Computed values

[PBEsol] Sr2PdAl2Ga (P-6m2): polycrystalline shear wave velocity = 2.452 km s⁻¹, Θ_D (elastic) = 277.2 K
[PBEsol] Zr2TaNbO8F2 (P2) (remark: without LO-TO splitting): top zone-centre optical mode = 893 cm-1
[HSE06] trigonal AgAu2Cu9 (P-3m1, #164): N(E) within ~0.4 eV of E_F = 0.205 states/eV per atom
[revPBE0] monoclinic ordered Ta0.25Nb0.75N (Cm, #8): theoretical band gap = 1.50 eV
[r²SCANh] Ag2InGaTe4 (I-4), at 8 GPa: atomic volume = 28.3 Å³/atom
[r²SCAN+rVV10] trigonal Sn2P2Te5 (P-3m1, #164): lowest q = 0 optical phonon frequency ν_opt (minus sign if imaginary) = -101.8 cm-1
[PBEsol] trigonal TaTiN2 (P31m, #157): single-crystal elastic constant C33 = 607.1 GPa, single-crystal elastic constant C44 = 138.9 GPa, ν_H = 0.276, polycrystalline longitudinal elastic wave velocity v_l = 6.966 km s⁻¹, polycrystalline shear wave velocity = 3.878 km s⁻¹, Θ_D (elastic) = 582.4 K
[evGW0@r²SCAN] tetragonal KAgAl2S4 (I-42m, #121): theoretical band gap = 3.57 eV
[GW (G0W0 from r²SCAN)] Cs3TlF4 (R3m): theoretical lowest direct band-gap energy E_dir = 7.293 eV
[HSE06] BaCo2F6 (P-31m), +2.4% uniaxial strain along [11-20]: net spin moment = 0.67 μB/atom
[PBEsol+DMFT] cubic CoCu7 (Fm-3m, #225) (remark: not the ground state): largest paramagnetic-state d-shell local moment at long times = 1.112 μB, highest instantaneous on-site magnetic moment of the d electrons = 1.634 μB, quasiparticle mass renormalisation = 2.779
[r²SCAN+rVV10] trigonal Ag2HfBr6 (P-31m, #162) (remark: doubtful): harmonic mean of the directional hole effective masses = 1.327 m_e
[r²SCAN] trigonal Sr3Se2Te (P-3m1, #164): harmonic mean of the directional hole effective masses = 0.499 m_e, modulus of rigidity (Hill average) = 27.03 GPa, Hill-averaged Young's modulus = 66.49 GPa, single-crystal elastic constant C11 = 74.71 GPa, single-crystal elastic constant C12 = 20.86 GPa
[PET-MAD-S 1.6 (machine-learned potential)] trigonal CsLiZnF6 (P312, #149): atomic volume = 16.6 Å³/atom
[r²SCAN] orthorhombic perovskite KNbO3, sheared by +1.12% between the [001] and [100] axes: lowest q = 0 optical phonon frequency ν_opt (minus sign if imaginary) = 119.2 cm-1, average high-frequency dielectric constant = 4.865, n_∞ (orientational average) = 2.206; vs lab value: unstrained KNbO3 (Amm2): electronic permittivity = 4.69, refractive index = 2.2 (single crystal, at 633 nm)
[r²SCAN] orthorhombic WMoIrCu (Pmmm, #47): N(E) within ~0.2 eV of E_F = 0.837 states/eV per atom, mean Fermi velocity ⟨v_F⟩ = 4.106 10⁵ m/s
[HISS] B11 TiCu, sheared by +4.5% between the [100] and [001] axes: N(E) within ~0.2 eV of E_F = 0.386 states/eV per atom, mean Fermi velocity ⟨v_F⟩ = 5.078 10⁵ m/s, strain energy = 7.222 meV per atom, stress in shear = 4.009 GPa
[r²SCAN] tetragonal WGaAl2 (I4/mmm, #139): density = 8.569 g/cm3, mean distance to the closest neighbouring atom = 2.685 Å, a = 3.797 Å, lattice parameter c = 8.267 Å, Ga-site bond length averaged over the 12 nearest neighbours = 2.766 Å
[HSE06] KSrRhF6 (P312): theoretical lowest direct band-gap energy E_dir = 4.578 eV
[r²SCAN+D3(BJ)] alpha-As2Te3 (C2/m), -4.5% uniaxial strain along [001]: theoretical band gap = 0.39 eV; vs lab value: unstrained As2Te3 (monoclinic, C2/m): band gap = 1.0 eV (0 K)
[HSE06] tetragonal Ti2Rh (I4/mmm, #139), (100) plane strained biaxially by +1%: N(E) within ~0.2 eV of E_F = 0.337 states/eV per atom, mean Fermi velocity ⟨v_F⟩ = 5.354 10⁵ m/s, strain energy = 3.279 meV per atom, half-trace of the in-plane stress tensor (compression negative) = 3.499 GPa
[PBEsol] orthorhombic TaTiWSi6 (Fmm2, #42): Θ_D (elastic) = 602.0 K
[r²SCAN] rocksalt BaTe (Fm-3m, #225), (001) plane strained biaxially by +0.75%: theoretical lowest direct band-gap energy E_dir = 2.368 eV
[HSE06] CaMn2P2 (I4/mmm): theoretical band gap = 0.00 eV